Calculated properties

crystal, system, functional, remark, result
a free-standing (111) film of 5 cation layers cut from cubic (Fm-3m) ZrO2, with 2 H2O taken up on each face per 45 Å² cell, LDA on r2SCAN+rVV10 geometries, "the same calculation in r2SCAN+rVV10 missed its lab check; the film left that phase as it relaxed, and what it became depends on the search; the bare film was held to its symmetry", "energy change from the bare film (per H2O taken up, negative if favorable) -1.591 eV"
a free-standing (100) film of 8 cation layers cut from tetragonal (P42/nmc) HfO2, "indexed on a 3.6 × 3.6 × 5.2 Å cell, with 3 HF taken up on each face per 37 Å² cell", one-shot HSE06 on r2SCAN+rVV10 orbitals and geometries, "not checked against measurements; it may have no barrier to the lower form; rough, as the bare film leaves this phase; only metastable", "energy change from the bare film (per HF taken up, negative if favorable) -1.463 eV"